First-principles data

Formula	Case	Theory	Remark	⁶⁷Zn isotropic hf coupling [MHz]	Zinc-67 principal hyperfine parameter A of smallest magnitude [MHz]	⁶⁷Zn HFC tensor principal value of intermediate magnitude [MHz]	⁶⁷Zn hyperfine principal value (largest in magnitude) [MHz]
amorphous gallium zinc oxide with an atomic Ga:Zn ratio of 1:5	Zn atom (neighbours O at 1.89, 1.94 and 1.98 Å; nearest metal Zn at 2.65 Å; 1.91 Å from the defect) at an O vacancy holding one H (charge 0; as H on metal; the missing O was bonded to 4 Zn; nearest metals Zn at 1.9 Å, Zn at 2.0 Å, Zn at 2.1 Å, Zn at 2.4 Å and Zn at 3.6 Å)	HSE06 on r2SCAN geometries	not checked against measurements; a learned potential made the glass; the isotropic part lacks core polarization; this form is never the stable one in HSE06	180	169	171	201
amorphous indium zinc oxide with an atomic In:Zn ratio of 1:2	Zn atom (neighbours O at 1.92, 1.93 and 1.95 Å; nearest metal In at 2.86 Å; 1.81 Å from the defect) at an O vacancy with one H 2.4 Å away (charge 0; as H on metal; the missing O was bonded to 2 In and 1 Zn; the metals nearest to the vacant site are In at 1.8 Å, Zn at 1.8 Å, In at 2.4 Å, In at 3.1 Å and Zn at 3.7 Å)	LAK on r2SCAN geometries	not checked against measurements; a learned potential made the glass; the isotropic part lacks core polarization; this form is never the stable one in HSE06	96.0	84.0	88.0	116
amorphous indium zinc oxide with an atomic In:Zn ratio of 1:5	Zn atom (neighbours O at 1.95, 1.97, 2.06 and 2.16 Å; nearest metal Zn at 2.55 Å; 3.5 Å from the defect) at an O vacancy holding one H (charge 0; as H on metal; the missing O was bonded to 1 In and 3 Zn; nearest metals Zn at 1.7 Å, Zn at 2.0 Å, Zn at 2.2 Å, In at 2.7 Å and Zn at 3.2 Å)	HSE06 on r2SCAN geometries	not checked against measurements; a learned potential made the glass; the isotropic part lacks core polarization	27.4	21.7	25.9	34.4
amorphous In-Ga-Zn oxide (In:Ga:Zn = 4:2:3)	Zn atom (neighbours O at 1.88, 2.12 and 2.12 Å; H at 1.57 Å; nearest metal In at 2.83 Å; 1.57 Å from the defect) at an O vacancy holding one H (charge 0; as H on metal; the missing O was bonded to 3 In and 1 Zn; nearest metals In at 1.9 Å, In at 2.4 Å, Zn at 2.5 Å, In at 2.6 Å and Zn at 3.6 Å)	HSE06 on r2SCAN geometries	not checked against measurements; a learned potential made the glass; it may ionize in a larger cell; the isotropic part lacks core polarization; this form is never the stable one in HSE06	49.0	46.3	47.5	53.2
amorphous indium gallium zinc oxide with an atomic ratio of In:Ga:Zn = 2:1:3	Zn atom (neighbours O at 1.95 and 2.05 Å; nearest metal Zn at 2.89 Å; 1.87 Å from the defect) with the most spin in its sphere at an O vacancy holding one H (charge 0; as H on metal; the missing O was bonded to 1 In and 2 Zn; nearest metals Zn at 1.9 Å, In at 2.2 Å, Zn at 2.2 Å, In at 2.8 Å and Zn at 3.1 Å)	LAK on r2SCAN geometries	not checked against measurements; a learned potential made the glass; it may ionize in a larger cell; the isotropic part lacks core polarization; this form is never the stable one in HSE06	801	791	792	820
amorphous gallium zinc oxide with an atomic Ga:Zn ratio of 2:1	Zn atom (neighbours O at 1.87, 1.95, 1.97 and 2.04 Å; nearest metal Ga at 2.95 Å; 4.42 Å from the defect) at an O vacancy holding one H (charge 0; as H on metal; the missing O was bonded to 3 Ga; nearest metals Ga at 1.7 Å, Ga at 2.0 Å, Ga at 2.0 Å, Zn at 3.5 Å and Ga at 3.5 Å)	LAK on r2SCAN geometries	not checked against measurements; a learned potential made the glass; the isotropic part lacks core polarization; this form is never the stable one in HSE06	16.3	15.3	15.8	17.9
amorphous indium gallium zinc oxide with an atomic ratio of In:Ga:Zn = 5:1:6	Zn atom (neighbours O at 1.90, 1.93 and 1.94 Å; nearest metal In at 2.75 Å; 1.9 Å from the defect) at an O vacancy holding one H (charge 0; as H on metal; the missing O was bonded to 2 In and 2 Zn; nearest metals Zn at 1.9 Å, In at 2.0 Å, In at 2.0 Å, Zn at 2.3 Å and Zn at 3.1 Å)	LAK on r2SCAN geometries	not checked against measurements; a learned potential made the glass; it may ionize in a larger cell; the isotropic part lacks core polarization; this form is never the stable one in HSE06	145	135	136	165
amorphous indium gallium zinc oxide with an atomic ratio of In:Ga:Zn = 3:1:1	Zn atom (neighbours O at 1.94, 1.99 and 2.00 Å; H at 1.74 Å; nearest metal In at 2.85 Å; 1.74 Å from the defect) at an O vacancy holding one H (charge 0; as H on metal; the missing O was bonded to 2 In and 1 Zn; nearest metals In at 1.9 Å, Zn at 2.0 Å, In at 2.5 Å, Ga at 3.3 Å and In at 3.5 Å)	r²SCAN	not checked against measurements; a learned potential made the glass; it may ionize in a larger cell; the isotropic part lacks core polarization; this form is never the stable one in HSE06	-7.3	-2.6	-7.5	-11.7